When the reaction CC(O)CC(CF3)O* → CC(O)CC(CF2)O* + F* on Al-terminated θ-CuAl2(001) is calculated with RPBE//rev-vdW-DF2 (remark: the surface itself rearranges), the activation energy from the adsorbed reactant is 0.43 eV. When surface-bound CHNH on silicon-terminated tetragonal WSi₂(112) is calculated with RPBE//rev-vdW-DF2 (remark: the same calculation in rev-vdW-DF2 missed its lab check), the formation energy w.r.t. CH₄(g) + NH₃(g) + H₂(g) is 2.03 eV. We ran harmonic transition-state theory on optB88-vdW//rev-vdW-DF2 on the dissociation of CHCHCH* into C₂H₂* and CH* on the Ni/Si-terminated NiSi(111) surface precovered with 13.0 Si atoms per nm² (1.16 nm² cell) (remark: the same calculation in rev-vdW-DF2 missed its lab check on clean surfaces' barriers) and found that its log10(k_f/s⁻¹) at 200 °C is -4.3, its log10(k_f/s⁻¹) at 300 °C is -1.2, its log10(k_f/s⁻¹) at 400 °C is 0.9 and its log10 of the reverse rate constant in s⁻¹ at 300 °C, per site at unit coverages is 1.2. We ran HSE06 on r2SCAN+rVV10 geometries on the 180° DW on (010) in o-ZrO₂ (Pca21) (with the tetragonal pattern kept and the polar layers in register, at -1% biaxial strain across the polar axis) (remark: not checked against measurements) and found that its theoretical E_g (of a single domain, on the supercell's k-mesh) is 5.53 eV, its theoretical E_g (with the walls, on the supercell's k-mesh) is 5.52 eV, its E_VBM − E_VBM(single domain) is 0.04 eV and its ΔE_c relative to a single domain is 0.03 eV. When an O atom (bonded to 1 In and 3 Zn at 1.91 to 2.13 Å) in a-In-Zn-O (cation ratio In:Zn = 2:1) (defect-free, quenched sample 2) is calculated with LAK on r2SCAN geometries (remark: such values missed their lab check; a learned potential made the glass), the C_Q (e²qQ/h) of ¹⁷O is 1.20 MHz. When an In atom (neighbours O at 2.05, 2.08, 2.12 and 2.33 Å; nearest metal In at 3.26 Å; 2.1 Å from the defect) with the most spin in its sphere at an O vacancy holding one H (charge 0; as H on metal; the missing O was bonded to 3 In; nearest metals In at 1.6 Å, In at 2.1 Å, In at 2.4 Å, In at 3.1 Å and In at 3.8 Å) in In₂O₃ with an amorphous structure is calculated with LAK on r2SCAN geometries (remark: a learned potential made the glass; this form is never the stable one in HSE06), the site-projected s spin magnetisation (PAW sphere) is 0.056 electrons, the p-orbital spin population in the atom's PAW sphere is 0.064 electrons and the l = 2 spin population in the atom's PAW augmentation sphere is 0.007 electrons. We ran HSE06 on r2SCAN geometries on a Zn atom (bonded to 4 O; 2.63 Å from the defect) at an O vacancy (charge +2; the missing O was bonded to 2 In and 1 Ga; nearest metals In at 2.3 Å, In at 2.3 Å, Ga at 2.4 Å, Zn at 2.6 Å and Zn at 3.4 Å) in amorphous InGaZnO_x (In/Ga/Zn molar ratio 4/2/3) (remark: such values missed their lab check; a learned potential made the glass) and found that its ⁶⁷Zn quadrupolar coupling constant C_Q is 21.0 MHz. We ran harmonic transition-state theory on r2SCAN+rVV10//rev-vdW-DF2 on the reaction Co(tmeda)* → Co* + tmeda* on Si-terminated CoSi2(111) precovered with 2.7 Co per nm² (1.12 nm² cell, tmeda: tetramethylethylenediamine) (remark: the same calculation in rev-vdW-DF2 missed its lab check on clean surfaces' barriers; may include the slab's own magnetism; the barrier may be far too high, as the path may not begin at the reactant's lowest pose) and found that its log10(k_f/s⁻¹) at 200 °C is -1.7, its log10(k_f/s⁻¹) at 300 °C is 1.0, its log10(k_f/s⁻¹) at 400 °C is 2.9 and its log10 of the reverse rate constant in s⁻¹ at 300 °C, per site at unit coverages is 1.3. We ran r2SCAN+rVV10//rev-vdW-DF2 on CCHC(CC)CHCHCC adsorbed on Ru(0001) (remark: the same calculation in rev-vdW-DF2 missed its lab check) and found that its formation energy with CH₄(g) and H₂(g) as reference states is 10.95 eV. When a C atom (bonded to 3 H and C; one of 4 alike) of intact adsorbed Si(OEt)4 on clean NiAl(110) (coverage 1.08 per nm²) is calculated with RPBE ΔSCF on r2SCAN+rVV10 geometries (remark: its lab check passed, but had no case like this; partly dissociated, with a bond stretched by over 18%; the hole is probably overscreened in this small cell), the carbon 1s electron binding energy below the Fermi level after calibration against a single experimental peak is 285.08 eV. We ran r2SCAN+rVV10 on wz-Al₀.₆₇Sc₀.₃₃N containing compensating V_cation (2.08% of cation sites) and V_N (2.08% of N sites) (stress-free, one quasi-random Al31Sc16N47 cell) and found that its unit-cell edge length a is 3.278 Å and its c is 4.961 Å. When an isolated pair of neutral Mg and Co atoms (lowest electronic state found, relative to the separate atoms) is calculated with scalar-relativistic CCSD(T) (remark: not checked against measurements), the interaction energy at a separation of 1 Å is 53.10 eV, the interaction energy at a separation of 1.2 Å is 21.64 eV, the interaction energy at a separation of 1.3 Å is 14.57 eV, the interaction energy at a separation of 1.4 Å is 10.16 eV, the interaction energy at a separation of 1.6 Å is 5.002 eV and the interaction energy at a separation of 1.8 Å is 2.277 eV. When a N–N defect pair (Nᵢ–Nᵢ) in 4H-silicon carbide (4H polytype, charge -2, Cs symmetry, local vibrational mode: the highest of 6 found about its light atoms) is calculated with DFT-r2SCAN (remark: further local modes may be missing), the harmonic wavenumber shift Δν for double ¹⁵N-for-¹⁴N substitution of the defect's two nitrogen atoms is -27.6 1/cm and the harmonic wavenumber shift on replacing ¹²C with ¹³C at a neighboring site 1.44 Å from the defect N atom is -12.0 1/cm. When the etch step *In + *OH + HI(g) → *In-I + H2O(g) (HI turning OH into H2O, with its I going to In) on amorphous InGaZnO₄ surface with an OH density of 6.9 nm⁻² (1.16 nm² cell) is calculated with ωB97M-V//r2SCAN+rVV10 (remark: not checked against measurements; a better way to the gas may need less; no saddle was found; one patch of a glass that a learned potential made; the barrier from the intact adsorbed state is unknown; the surface is metastable, as it has a lower form), the maximum energy climb along the path through desorption, from any state to a later one is 0.47 eV. When FE o-phase ZrO₂ (Pca2_1) containing substitutional La (12.5% of cations, filling adjacent bc cation planes in turn) and compensating O vacancies (3.12% of O sites) (stress-free, Zr28La4O62 cell) is calculated with r2SCAN+rVV10 (remark: a more distorted form of the stress-free polar phase is lower), the direction-averaged clamped-strain static permittivity is 30.9, the static dielectric constant along the long a axis at fixed strain is 24.0, the κ along b (static, fixed strain) is 32.4 and the polar-axis (c) static dielectric constant, strain-clamped is 36.4. When 7 atomic planes of B1 TiN(111), Ti-terminated, between CsCl-type RhAl(110) electrodes (listed from the bottom up, matched at 6:10:6 surface cells, strained by up to 1.7%, each crystal's close-packed rows turned from the last one's by 19° then 19°) is calculated with PBEsol + Landauer transport (remark: the same calculation in r2SCAN missed its lab check on sharp joins of pure metals; an idealized interface), the area-specific resistance is 7.49 fΩ m², the R̄ is 75.6 % and the conductance per area from the Landauer formula is 0.1010 ×10¹⁵ S/m². We ran transition-state theory on RPBE with r2SCAN+rVV10's prefactor on an isolated Cu adatom on W(110) whose top layer contains Si at a fraction of 1/4 (remark: not checked against measurements; the added element's arrangement is assumed; the prefactor is assumed, and may be tenfold off) and found that its surface exchange rate per path for the adatom at 25 °C is 13000 s⁻¹, its surface exchange rate per path for the adatom at 100 °C is 580000 s⁻¹, its surface exchange rate per path for the adatom at 250 °C is 4.4e+07 s⁻¹ and its surface exchange rate per path for the adatom at 400 °C is 4.9e+08 s⁻¹. We ran r2SCAN+rVV10 on HNMe2 adsorbed on amorphous Si3N4 with 4.3 NH2 and 4.3 NH per nm² (coverage 0.86 per nm², intact) (remark: not checked against measurements; one small patch, and a learned potential made the glass; the surface is metastable, as it has a lower form) and found that its E_slab+ads − E_slab − E_ads,free is -0.81 eV. When the gas-phase dissociative ionization e⁻ + YCl2I → YCl2 + I⁺ + 2 e⁻ is calculated with B2GP-PLYP-D3(BJ)//ωB97X-D3(BJ) (remark: not checked against measurements; includes a large, rough spin-orbit shift), the thermodynamic threshold energy at 0 K is 14.14 eV. When solid Ru(C5H4Br)(C5H5) (C5H4Br has SMILES Brc1ccc[cH-]1) (molecular crystal, space group P21/m, 2 formula units per primitive cell) is calculated with r2SCAN-D4//rev-vdW-DF2 (remark: the same calculation in rev-vdW-DF2 missed its lab check on differences between like compounds), the static sublimation energy without vibrational contributions is 87.9 kJ mol⁻¹, the latent heat of sublimation at 298 K is 82.6 kJ mol⁻¹ and the D4 dispersion correction to the static sublimation energy is 54.5 kJ mol⁻¹. When AlB2-type magnesium diboride is calculated with PBEsol + Boltzmann transport with electron-phonon scattering (remark: the same calculation in r2SCAN missed its lab check on Hall coefficients for a constant mean free path; the phonons aren't converged), the low-field Hall coefficient R_0 for H ∥ a at T = 295 K is -0.397 ×10⁻¹⁰ m³/C, the low-field ordinary Hall coefficient R_H at 295 K for B ∥ c is 1.61 ×10⁻¹⁰ m³/C, the directionally averaged low-field Hall coefficient R_0 at T = 295 K is 0.272 ×10⁻¹⁰ m³/C and the lattice-scattering-limited Hall mobility at 295 K based on averages over directions is 4.8 cm2/V·s. We ran a collision-limit estimate on ωB97M(2)//PBE0-D3(BJ) on the gas-phase reaction Zr(NMe2)4(NH2Me) → Zr(NMe2)4 + MeNH2 (remark: not checked against measurements) and found that its log10 of the upper-bound first-order rate constant (s⁻¹) in the high-pressure limit at 200 °C is 12.6. We ran r2SCAN with HSE06 band edges on a Sb atom occupying a S lattice site (Sb_S) in zinc blende ZnS (remark: this method missed its lab check) and found that its minimum stable charge q_min is -1 e. We ran r2SCAN molecular dynamics on one impact of a neutral 15 eV Ar atom on clean m-HfO₂(1̄11) (incident along the normal, aimed at a point 0.1 Å from the highest Hf atom, on a line that passes 1.69 Å from O at the top and 0.10 Å from Hf 0.9 Å below the top, slab at 0 K, depths below the host's highest atom, negative above it) (remark: one trajectory, not a mean) and found that its lattice kinetic energy of the slab at time 1.3 fs is 0.00 eV, its lattice kinetic energy of the slab at time 8.9 fs is 0.00 eV, its lattice kinetic energy of the slab at time 16.6 fs is 0.00 eV, its lattice kinetic energy of the slab at time 24.3 fs is 0.04 eV, its lattice kinetic energy of the slab at time 32.7 fs is 0.44 eV and its lattice kinetic energy of the slab at time 38.4 fs is 2.26 eV.